Calculated properties

r2SCAN predicts that a complex of a nitrogen atom occupying an arsenic lattice site and a sulfur atom occupying an arsenic lattice site in zinc blende GaAs (charge +1, atom: N with 4 Ga at 2.03 to 2.10 Å, part of the defect) has a net Bader charge on N in the ground state of -1.34 e.

r2SCAN on r2SCAN+rVV10 geometries predicts that an N atom (in C12H29N3Ta; bonded to 2 C and Ta) of the adsorbed product of the step O-H* + Ta(NtBu)(NEt2)3 → O-Ta(NtBu)(NEt2)2* + HNEt2 on hydroxylated monoclinic HfO2(-111), with 2.3 terminal OH and 2.3 bridging OH per nm² (coverage 0.76 per nm²) (remark: the product may have lower forms) has a net Bader charge of the nitrogen atom in the ground state of -1.24 e, a QTAIM charge of N in the presence of the core hole, including the hole's charge of -1.17 e and an adsorbate's uptake of Bader electrons in response to core ionisation (overstates the charge transfer) of 0.22.

r2SCAN gives a complex of a zirconium atom occupying an aluminum lattice site and the hydrogen interstitial in wurtzite AlN (#186) (charge 0, atom: N with 3 Al at 1.86 to 1.91 Å and 1 Zr at 2.05 Å, 2.1 Å from the defect) a net Bader charge on N in the ground state of -2.18 e and a Δq_Bader(N) relative to the pristine bulk of 0.22 e.

r2SCAN predicts that N on P's site next to a vacancy of P in zinc-blende InP (F-43m) (charge +3, atom: N with 4 In at 2.16 to 2.29 Å, part of the defect) has a net Bader charge on N in the ground state of -1.25 e.